Sn_i (intralayer) in free-standing monolayer 1T-SnS2 | hybrid DFT (HSE06) (remark: the same atoms are lower as another defect; not checked against measurements) | neutral-defect formation energy with μ_Sn from α-Sn: 2.20 eV | formation energy at q = 0 under tin-rich conditions: 2.20 eV | formation energy at q = 0 under sulfur-rich conditions: 3.55 eV
an adatom of O on free-standing monolayer SnSe (puckered) | hybrid DFT (HSE06) (remark: the same atoms are lower as another defect; depends on the cell's size; not checked against measurements) | neutral-state formation energy with gaseous O2 as the reference phase: -0.68 eV
Zr on Hf's site in free-standing monolayer 1T-HfS2 | hybrid DFT (HSE06) (remark: not checked against measurements) | formation energy when neutral (from hcp Zr and hcp Hf): 0.03 eV
O_Te defect in a free-standing 2H-MoTe2 monolayer | hybrid DFT (HSE06) (remark: not checked against measurements) | neutral defect formation energy referenced to O2 gas and solid Te: -1.40 eV
Ir on Pt's site beside a vacancy of Se in free-standing monolayer 1T-PtSe2 | rev-vdW-DF2 (remark: depends on the cell's size; not checked against measurements) | formation energy when neutral (from fcc Ir, fcc Pt and solid Se): 2.50 eV
S_Sn in free-standing puckered monolayer SnS | rev-vdW-DF2 (remark: the same atoms are lower as another defect; not checked against measurements) | formation energy when neutral (from α-S and α-Sn): 1.96 eV | formation energy at q = 0 under tin-rich conditions: 2.80 eV | formation energy at q = 0 under sulfur-rich conditions: 1.13 eV
hydrogen ad-atom on a free-standing GaSe sheet one layer thick | r²SCAN+rVV10 (remark: the same atoms are lower as another defect; not checked against measurements) | neutral-state formation energy with gaseous H2 as the reference phase: 1.96 eV
B adatom on free-standing monolayer 2H-MoS2 | r²SCAN+rVV10 (remark: the same atoms are lower as another defect; not checked against measurements) | neutral-defect formation energy with μ_B from α-B: 3.47 eV
Fe on W's site in free-standing monolayer 2H-WSe2 | rev-vdW-DF2 (remark: not checked against measurements) | neutral-defect formation energy versus bcc Fe and bcc W: 2.18 eV
O_B–V_N complex in free-standing monolayer h-BN | rev-vdW-DF2 (remark: the same atoms are lower as another defect; a lower bound, as the guest's own compounds aren't counted; not checked against measurements) | E_form of the neutral defect, B-rich, O reference: O2 gas: 6.43 eV | E_form of the neutral defect, N-rich, O reference: O2 gas: 6.43 eV
Sc adatom on free-standing monolayer 2H-WS2 | r²SCAN+rVV10 (remark: not checked against measurements) | formation enthalpy of the neutral defect relative to hcp Sc: 2.27 eV
O on Cl's site in free-standing monolayer ZrNCl (β) | rev-vdW-DF2 (remark: a carrier spreads over the cell; not checked against measurements) | formation energy when neutral (from O2 gas and Cl2 gas): 0.64 eV
S on P's site in free-standing monolayer phosphorene | hybrid DFT (HSE06) (remark: not checked against measurements) | formation energy when neutral (from α-S and black P): 0.93 eV | formation energy when neutral (with P from the monolayer itself and the rest from the elements): 0.94 eV
Te on Se's site in free-standing monolayer PdSe2 (pentagonal) | hybrid DFT (HSE06) (remark: a hybrid suits the metal reservoir poorly; a lower bound, as the guest's own compounds aren't counted; not checked against measurements) | ΔH_f(q = 0), Se-rich, Te referenced to its elemental solid: 0.09 eV | ΔH_f(q = 0), Pd-rich, Te referenced to its elemental solid: -0.57 eV
C on Se's site in free-standing monolayer 1T-HfSe2 | hybrid DFT (HSE06) (remark: depends on the cell's size; not checked against measurements) | formation energy when neutral (from graphite and solid Se): 4.73 eV
Si_Sn point defect in suspended monolayer 1T-SnSe2 | r²SCAN+rVV10 (remark: a lower bound, as the guest's own compounds aren't counted; not checked against measurements) | E_f (q = 0, Sn-rich, μ_Si = μ(diamond-structure Si)): 0.44 eV | E_f (q = 0, Se-rich, μ_Si = μ(diamond-structure Si)): -0.67 eV
Ga-substitutional Sn in freestanding ML GaS | hybrid DFT (HSE06) (remark: not checked against measurements) | formation energy when neutral (from α-Sn and solid Ga): 2.16 eV
Nb_W defect in a free-standing 2H-WTe2 monolayer | rev-vdW-DF2 (remark: depends on the cell's size; a carrier spreads over the cell; not checked against measurements) | neutral-defect formation energy versus bcc Nb and bcc W: -1.06 eV
Ge on Se's site in free-standing monolayer InSe | hybrid DFT (HSE06) (remark: a lower bound, as the guest's own compounds aren't counted; not checked against measurements) | E_f (q = 0, In-rich, μ_Ge = μ(diamond-structure Ge)): 1.63 eV | E_f (q = 0, Se-rich, μ_Ge = μ(diamond-structure Ge)): 2.92 eV
As_Se point defect in suspended monolayer 1T-ZrSe2 | hybrid DFT (HSE06) (remark: depends on the cell's size; not checked against measurements) | ΔH_f for q = 0 with solid As and solid Se as reservoirs: 2.54 eV
Zn_Mo defect in a free-standing 2H-MoSe2 monolayer | hybrid DFT (HSE06) (remark: a lower bound, as the guest's own compounds aren't counted; not checked against measurements) | defect formation energy in the neutral charge state, Mo-rich limit, hcp Zn reference: 4.84 eV | defect formation energy in the neutral charge state, Se-rich limit, hcp Zn reference: 2.53 eV
O on S's site in free-standing monolayer GeS (puckered) | rev-vdW-DF2 (remark: not checked against measurements) | formation energy in the neutral charge state with gas-phase O2 and α-S as references: -1.51 eV